Relaxed structures from a DFT study of interstitial H near the interface of SiO2 on GaN(1-100)

They can include metastable forms and reference structures, such as a clean host or a free molecule. Learned potentials proposed many of the starting structures, and made any amorphous part.

A periodic cell (Ga160H9N160O140Si70, charge +1), relaxed in HSE06:
539
Lattice="12.7344 10.3688 0 -12.7344 10.3688 0 -0.7418 0.9081 25.2844" pbc="T T T"
Ga -8.821 13.456 0.254
N -1.853 4.698 0.425
N -1.843 15.069 0.42
N 4.455 4.888 0.531
Ga -1.89 2.73 0.602
Ga 1.379 8.067 0.596
N 1.472 10.046 0.597
N -11.26 10.098 0.602
Ga -1.785 13.095 0.594
N 4.571 15.214 0.643
Ga 1.393 18.448 0.598
N -5.026 4.61 0.703
N 1.359 4.752 0.691
Ga -1.797 7.935 0.663
Ga -4.974 7.984 0.694
Ga 7.726 8.003 0.691
N -1.854 9.884 0.65
N 10.845 9.883 0.659
Ga 1.419 13.17 0.686
N -5.048 14.948 0.692
N 1.396 15.125 0.667
Ga -1.812 18.297 0.652
Ga 1.251 2.807 0.773
Ga -8.178 8.039 0.817
Ga 4.548 8.085 0.801
N 4.625 10.027 0.828
Ga 4.593 13.254 0.809
N -4.979 9.948 0.901
N -8.079 10.013 0.862
N 7.691 9.974 0.905
Ga -4.892 13.048 0.926
Ga 7.714 13.067 0.946
H -7.138 12.674 1.277
Ga -0.238 0.22 1.517
Ga -0.29 5.441 1.495
Ga -0.195 10.613 1.505
Ga -3.405 15.726 1.541
Ga -0.25 15.801 1.47
N -0.304 2.17 1.605
Ga -3.405 5.356 1.556
Ga 6.131 5.379 1.62
Ga 2.914 5.542 1.616
N -3.382 7.301 1.637
N -0.182 7.383 1.598
N -0.196 12.56 1.58
Ga 2.962 15.857 1.6
N -3.402 17.671 1.624
N -0.18 17.761 1.578
Ga -6.566 5.422 1.662
N 6.135 7.33 1.668
N -6.567 7.369 1.697
N 2.912 7.456 1.664
Ga -3.343 10.565 1.734
Ga 9.333 10.571 1.729
Ga -9.731 10.668 1.703
Ga 2.99 10.66 1.693
N -3.264 12.51 1.737
N 9.377 12.516 1.736
N -9.804 12.635 1.661
N 2.987 12.608 1.687
N 2.912 17.808 1.669
Ga 6.148 10.641 1.839
N 6.107 12.577 1.841
Ga -6.509 10.511 1.875
N -6.406 12.438 1.924
N -0.23 15.161 3.345
N -3.387 4.766 3.425
N -0.238 4.785 3.359
N 2.963 4.828 3.425
Ga -0.202 8.014 3.435
N -0.199 9.975 3.379
Ga -0.214 13.196 3.42
N -3.392 15.135 3.41
N 2.968 15.184 3.434
Ga -0.204 18.372 3.426
N -0.204 20.339 3.382
Ga -3.373 2.815 3.532
Ga -0.244 2.826 3.451
Ga 2.982 2.881 3.494
Ga -9.794 8.028 3.505
Ga -3.379 7.963 3.478
Ga 2.939 8.04 3.507
Ga 6.153 7.987 3.511
Ga 9.345 7.962 3.465
N -3.37 9.922 3.534
N 9.348 9.921 3.527
N -9.762 9.995 3.495
N 2.968 9.99 3.499
Ga -3.345 13.184 3.532
Ga 2.969 13.226 3.508
N -6.601 15.148 3.464
N 6.152 15.171 3.501
Ga -6.57 7.965 3.552
N 6.147 9.938 3.603
Ga -6.567 13.213 3.643
Ga 6.148 13.22 3.616
N -6.568 9.91 3.652
Ga -1.792 15.785 4.344
Ga 1.351 15.799 4.344
N -1.783 2.172 4.422
N 1.368 2.214 4.361
Ga -4.964 5.41 4.404
Ga -1.797 5.418 4.361
Ga 1.343 5.435 4.351
Ga 4.544 5.446 4.397
N -8.203 7.382 4.428
N -4.96 7.352 4.433
N -1.773 7.366 4.394
N 1.358 7.383 4.413
N 4.537 7.386 4.417
N 7.754 7.355 4.41
Ga -11.379 10.623 4.375
Ga -1.76 10.591 4.393
Ga 1.358 10.624 4.379
Ga 10.957 10.583 4.388
N -1.759 12.548 4.418
N -8.194 12.567 4.439
N 1.362 12.579 4.383
Ga -4.973 15.781 4.376
Ga 4.542 15.805 4.409
N -1.78 17.735 4.382
N 1.356 17.753 4.41
Ga -8.186 10.607 4.464
Ga -4.945 10.585 4.476
Ga 4.543 10.616 4.46
Ga 7.765 10.588 4.456
N -4.942 12.547 4.459
N 7.77 12.549 4.454
N 4.537 12.571 4.46
Ga -1.799 2.825 6.249
Ga 1.365 2.834 6.216
N -4.972 4.777 6.24
N -1.798 4.781 6.205
N 1.363 4.789 6.19
N 4.557 4.791 6.226
Ga -1.776 8.005 6.242
N -11.365 9.975 6.208
N -1.778 9.959 6.229
N 1.371 9.973 6.214
N 10.951 9.957 6.223
Ga -1.787 13.197 6.244
Ga 1.365 13.205 6.224
N -4.977 15.149 6.218
N -1.798 15.153 6.194
N 1.363 15.161 6.191
N 4.557 15.161 6.242
Ga -1.781 18.371 6.232
Ga -8.189 8.013 6.274
Ga -4.971 8.002 6.271
Ga 1.372 8.018 6.255
Ga 4.546 8.016 6.265
Ga 7.754 8.002 6.254
N -8.188 9.966 6.275
N -4.966 9.954 6.29
N 4.546 9.965 6.271
N 7.757 9.954 6.274
Ga -8.181 13.206 6.271
Ga -4.958 13.195 6.282
Ga 4.552 13.207 6.28
Ga 7.765 13.192 6.28
Ga 1.369 18.385 6.251
N -0.211 2.188 7.149
Ga 2.951 5.431 7.137
N -9.783 12.562 7.137
N 2.951 12.563 7.148
Ga -6.571 15.791 7.146
Ga -3.38 15.786 7.148
Ga -0.218 15.793 7.147
Ga 2.949 15.799 7.142
N -3.372 17.737 7.149
Ga -3.378 5.415 7.163
Ga -0.217 5.423 7.152
N -6.586 7.373 7.167
N -3.364 7.367 7.162
N -0.196 7.375 7.204
N 2.954 7.382 7.197
N 6.146 7.372 7.161
Ga -9.786 10.606 7.164
Ga -6.58 10.601 7.167
Ga -3.362 10.601 7.169
Ga -0.201 10.603 7.164
Ga 2.95 10.608 7.165
Ga 6.15 10.602 7.164
Ga 9.361 10.597 7.159
N -6.572 12.56 7.156
N -3.37 12.558 7.186
N -0.21 12.559 7.158
N 6.161 12.559 7.166
N 9.355 12.554 7.186
Ga 6.164 15.791 7.157
N -0.201 17.746 7.198
N 2.95 17.753 7.2
Ga -0.207 20.97 7.158
Ga -0.222 2.831 8.981
N -3.38 4.778 9
N -0.22 4.788 8.99
N 2.955 4.79 8.964
Ga -6.591 8.01 9.009
Ga -3.361 8.011 8.994
Ga 6.142 8.011 9.003
N -9.779 9.967 8.988
N -6.588 9.961 8.984
N -3.376 9.967 8.994
N -0.202 9.961 8.992
N 2.956 9.966 8.99
N 6.144 9.96 8.982
N 9.353 9.966 8.987
Ga -9.774 13.201 8.966
Ga -6.569 13.204 8.99
Ga -3.387 13.2 9.025
Ga -0.221 13.202 8.985
Ga 2.96 13.202 8.973
Ga 6.165 13.205 8.997
Ga 9.343 13.197 9.027
N -3.382 15.15 8.989
N -6.565 15.157 8.982
N -0.221 15.159 8.987
N 2.953 15.161 8.97
N 6.17 15.158 8.993
Ga -3.365 18.379 8.984
N -0.204 20.33 8.986
Ga -0.178 8.012 9.061
Ga 2.957 8.021 9.058
Ga -0.181 18.381 9.055
Ga 2.955 18.39 9.059
N -1.798 2.196 9.937
N 1.371 2.174 9.856
Ga -4.966 5.401 9.939
Ga 4.558 5.436 9.87
Ga 1.372 5.45 9.907
N -4.969 7.354 9.859
N 7.764 7.354 9.853
Ga -11.356 10.577 9.934
Ga -8.184 10.589 9.906
Ga -4.994 10.619 9.874
Ga -1.785 10.605 9.914
Ga 1.381 10.578 9.939
Ga 4.551 10.589 9.908
Ga 7.737 10.619 9.872
Ga 10.946 10.604 9.907
N 1.37 12.543 9.862
N -8.169 12.55 9.858
N -4.993 12.576 9.945
N -1.798 12.566 9.941
N 4.565 12.55 9.866
Ga -4.966 15.771 9.93
Ga -1.805 15.778 9.947
Ga 1.369 15.821 9.908
Ga 4.557 15.805 9.877
N -1.782 17.733 9.945
Ga -1.804 5.407 9.954
N -8.185 7.387 9.976
N -1.779 7.362 9.951
N 4.551 7.386 9.975
N 7.74 12.575 9.951
N 1.403 7.395 10.076
N 1.399 17.766 10.075
Ga 1.377 2.867 11.636
Ga -4.96 8.03 11.645
Ga 7.772 8.032 11.639
Ga 1.377 13.237 11.64
N 1.363 4.829 11.713
N 4.561 4.798 11.669
N -1.784 9.949 11.725
N -8.202 9.955 11.722
N -5.011 9.975 11.67
N 4.532 9.954 11.725
N 7.721 9.975 11.668
N 10.949 9.95 11.719
Ga -8.181 13.21 11.66
Ga 4.553 13.211 11.667
N 1.361 15.2 11.715
N 4.56 15.168 11.677
Ga -1.792 2.844 11.777
N -4.947 4.771 11.796
N -1.828 4.792 11.804
Ga -8.159 8.021 11.843
Ga -1.776 8.001 11.774
Ga 4.576 8.02 11.843
N -11.35 9.929 11.754
N 1.386 9.928 11.759
Ga -5.02 13.199 11.809
Ga -1.791 13.215 11.779
Ga 7.714 13.198 11.814
N -4.947 15.141 11.788
N -1.828 15.163 11.798
Ga -1.776 18.372 11.77
Ga 1.413 8.009 12.016
Ga 1.411 18.379 12.014
N -9.783 12.592 12.512
N 2.95 12.592 12.518
N -0.162 2.143 12.61
N -6.484 7.329 12.605
N 6.251 7.328 12.601
N -3.413 7.417 12.646
Ga -3.408 10.578 12.59
Ga 9.325 10.577 12.586
N -3.397 12.512 12.635
N -0.163 12.513 12.612
N 9.339 12.51 12.635
Ga -6.588 15.742 12.642
N -3.414 17.79 12.639
Ga -0.212 5.365 12.747
Ga 2.986 5.405 12.65
Ga -6.599 10.541 12.66
Ga -0.201 10.543 12.693
Ga 6.134 10.541 12.662
Ga -9.774 10.612 12.712
Ga 2.962 10.611 12.717
N -6.642 12.504 12.713
N 6.091 12.505 12.72
Ga -0.214 15.737 12.746
Ga 6.146 15.742 12.65
Ga 2.984 15.777 12.655
Ga -0.202 20.912 12.688
Ga -3.393 5.436 12.814
Ga -3.393 15.811 12.802
N -0.241 7.319 12.902
N -0.242 17.691 12.904
N 3.103 7.362 13.1
N 3.102 17.737 13.096
H -3.37 12.782 13.618
H 9.368 12.78 13.618
O 2.889 4.44 14.148
Si 0.043 2.759 14.241
O -0.181 4.337 14.246
Si -6.361 7.963 14.25
Si 6.375 7.959 14.247
O -6.638 9.532 14.179
O 6.095 9.527 14.179
O -3.573 9.769 14.184
O 9.16 9.77 14.18
H -9.853 10.277 14.193
H 2.885 10.274 14.198
Si 0.04 13.131 14.242
Si -9.837 13.225 14.155
Si 2.894 13.227 14.161
O -0.183 14.709 14.245
O -6.751 14.77 14.166
O 2.884 14.811 14.152
O 5.986 14.771 14.176
Si -3.518 18.547 14.246
Si -3.517 8.177 14.251
O -0.228 9.609 14.263
Si -6.978 13.201 14.317
Si 5.754 13.203 14.325
O -0.228 19.982 14.26
Si -0.585 8.072 14.507
Si -0.587 18.447 14.51
O -3.29 5.036 14.593
O -3.276 15.431 14.582
O 1.512 2.296 14.776
O -8.459 12.713 14.807
O 1.508 12.666 14.779
O 4.272 12.717 14.814
O -7.526 7.079 14.936
O 5.214 7.068 14.933
Si 3.64 7.475 14.881
O -4.906 7.599 14.883
O 7.83 7.598 14.88
O -2.129 7.75 14.931
Si 3.635 17.858 14.876
O -2.13 18.124 14.929
O -1.076 1.932 15.057
O -1.086 12.308 15.052
O -6.06 12.529 15.428
O 6.668 12.525 15.434
O 0.162 7.379 15.748
O -9.043 8.92 15.675
O 3.7 8.908 15.679
O 2.855 6.445 15.841
O 2.843 16.829 15.828
O 0.157 17.768 15.762
Si -3.384 4.717 16.165
Si -3.39 15.109 16.15
O -4.853 14.538 16.488
O 7.897 14.502 16.529
Si -1.368 2.307 16.596
O -2.347 3.556 16.593
Si -1.382 12.695 16.587
O -2.375 13.932 16.58
Si -5.479 13.108 16.813
Si 7.251 13.075 16.83
O 8.216 11.848 17.164
O -4.509 11.895 17.173
O 0.027 2.717 17.281
O -3.134 5.884 17.252
Si -8.837 9.167 17.281
Si 3.903 9.161 17.283
O 0.008 13.138 17.262
O -3.143 16.263 17.253
Si 0.097 7.59 17.365
O -1.972 11.434 17.397
O 10.759 11.417 17.397
Si 0.095 17.958 17.381
Si 2.782 6.418 17.47
Si 2.787 16.792 17.457
O 0.408 9.164 17.56
O -9.945 10.291 17.65
O 2.804 10.297 17.637
O 0.395 19.531 17.607
O 1.242 6.591 17.926
O 1.249 16.96 17.925
O -9.1 7.711 17.955
O 3.626 7.71 17.961
O -7.448 9.638 17.991
O 5.288 9.624 18.01
O -6.467 13.387 18.044
O 6.259 13.331 18.063
O 3.424 15.472 18.127
O 3.407 5.098 18.159
O -1.254 7.3 18.176
Si -3.375 11.484 18.2
Si 9.355 11.471 18.196
O -1.252 17.65 18.192
Si -11.289 9.985 18.497
Si 1.44 10.003 18.457
Si -2.622 6.566 18.615
Si -2.625 16.923 18.625
Si 0.428 2.501 18.827
O -3.696 10.061 18.806
O 9.052 10.059 18.836
Si 0.434 12.895 18.797
O 0.803 11.35 19.02
O 1.633 3.469 19.144
O -3.793 7.549 19.123
O -11.914 11.333 19.085
O 1.664 13.831 19.098
O -3.789 17.91 19.148
Si 3.097 4.024 19.336
O -3.299 12.634 19.336
O 9.414 12.651 19.305
Si 3.095 14.446 19.343
O -8.596 13.173 19.373
Si -7.005 12.959 19.491
Si 5.741 12.958 19.535
O 4.166 13.26 19.474
Si -7.088 9.888 19.577
Si 5.631 9.865 19.602
O 1.832 9.044 19.671
O 1.866 19.372 19.687
O -0.783 2.94 19.78
Si -4.174 8.933 19.834
O -6.655 11.426 19.792
O 6.018 11.409 19.843
O -0.76 13.32 19.777
O -2.308 5.645 19.936
Si 8.564 8.927 19.855
O -2.318 15.983 19.934
O -5.788 9.019 20.04
O 6.95 9.017 20.057
Si -2.161 2.436 20.423
Si -2.118 12.778 20.433
O -8.406 9.649 20.508
O 4.318 9.564 20.525
O -6.375 13.822 20.718
O 6.449 13.796 20.735
O 3.153 4.673 20.81
Si 2.913 8.794 20.817
O 3.04 15.176 20.773
O 3.292 7.242 20.867
Si -9.788 8.863 20.858
O -1.829 11.296 20.97
O 10.83 11.333 20.994
O 3.375 17.713 21.047
O -4.58 5.387 21.169
O 5.484 5.866 21.219
O -3.301 9.117 21.206
O 9.437 9.107 21.23
O -4.573 15.697 21.181
O 5.454 16.164 21.231
Si -2.982 5.124 21.32
Si -2.97 15.454 21.325
O -2.666 3.543 21.475
Si 3.883 5.915 21.486
O -2.629 13.879 21.492
Si -6.057 15.174 21.531
Si 6.695 15.168 21.543
Si 3.865 16.296 21.549
O -0.664 8.993 21.771
Si -2.007 9.919 21.787
O -0.635 19.474 21.758
Si -2.028 20.318 21.799
O 2.069 9.144 22.14
O -10.647 9.329 22.137
O -2.391 5.782 22.716
O -2.39 16.139 22.711
Si 0.593 9.294 22.784
Si 0.605 19.802 22.775
O 3.475 5.846 23.076
O 0.334 10.879 23.115
O -12.386 11.03 23.127
O 3.478 16.144 23.128
O -6.087 15.044 23.158
O 6.713 15.051 23.169
O -2.175 10.412 23.312
O 10.555 10.421 23.335
O -4.481 11.02 23.826
O 8.227 11.043 23.837
O 2.642 11.281 23.846
O -7.266 11.078 23.914
O 5.437 11.083 23.892
O -10.045 11.349 23.882
O -4.467 6.614 23.966
O -4.476 16.94 23.959
Si -2.864 6.469 24.111
O -7.109 6.813 24.136
O 5.625 6.831 24.148
Si -2.866 16.824 24.105
O 0.563 18.932 24.129
O 0.561 8.434 24.151
Si -5.857 16.206 24.246
Si -5.836 5.854 24.255
Si 4.024 6.723 24.309
Si -2.951 11.393 24.289
Si 9.757 11.399 24.3
Si -11.576 11.737 24.294
Si 1.108 11.67 24.257
O -2.605 2.589 24.381
O 1.05 2.983 24.448
O -2.286 7.916 24.393
O -2.617 12.957 24.373
O 0.796 13.23 24.368
Si 4.036 16.986 24.376
O -2.309 18.283 24.376
O -9.254 8.1 24.528
O 3.506 8.205 24.473
H -5.704 8.71 24.463
H 7.047 8.728 24.46
Si 6.87 11.537 24.549
Si 4.042 11.685 24.502
Si -5.817 11.518 24.556
Si -8.636 11.661 24.559
O 4.097 13.277 24.554
O -5.725 13.091 24.659
O 6.979 13.107 24.671
O -8.499 13.273 24.656
H 0.624 5.991 25.008
H 0.69 16.359 24.984
